Calculated properties

Compound	Symmetry	Functional	Result
tetragonal IrMoNb2	P4/mmm, No. 123	DFT (r2SCAN)	4d-projected electron count per Nb site in the occupied bands 4.1; occupied Nb 4d band centre relative to E_F -3.04 eV; 4d-projected electron count per Mo site in the occupied bands 5.3; occupied Mo 4d band centre relative to E_F -2.50 eV; 5d-projected electron count per Ir site in the occupied bands 7.9; occupied Ir 5d band centre relative to E_F -3.71 eV
tetragonal Pt4Ca2GeSi3	P-4m2, No. 115	DFT (r2SCAN)	real part ε_1 of the complex permittivity for 633 nm light -12; ε_2 at 633 nm 13